DFT results

With r²SCAN, we obtain for hexagonal TmCuAl (space group P-62m) a D_calc of 7.90 g/cc, an energy relative to competing phases of -66 meV/atom and a DOS at E_F of 0.56 per eV per atom.
Calculations on the tetragonal HoPd5Si(101) surface (space group P4/mmm) with r²SCAN yield a specific surface energy of 1.74 J m-2.